DFT results

Crystal	Symmetry	Case	experimental value	Functional	Remark	VBM depth below vacuum [eV]
Sc2CO	P-6m2, hexagonal	(11-20)-oriented surface, 3.8 Å film	-	DFT-PBE	-	2.77
SnGeSeTe	Pmc2_1, orthorhombic	2D form, 3 layers	-	DFT-PBEsol	doubtful	4.31
Al3In2GaTe3Se3	-	sheet	-	revPBE	doubtful	5.10
CdGeP2 chalcopyrite	-	(110)-oriented surface, 4.0 Å film	-	DFT-r2SCAN	-	5.84
CaC2-II	C2/c	(010) surface, 6.1 Å film	-	DFT-PBEsol	-	4.89
SnS2	-	neutral Sn vacancy in a sheet, 36-atom cell	-	DFT-PBE	-	6.29
TiO2(B)	C2/m	(100) surface, 11.8 Å film	TiO2 (phase not stated): ionisation energy = 7.3 eV	DFT-PBE	-	7.51
BiSbTe3	P2/m, monoclinic	2D form, 2 layers	-	PBE0@PBE	-	5.16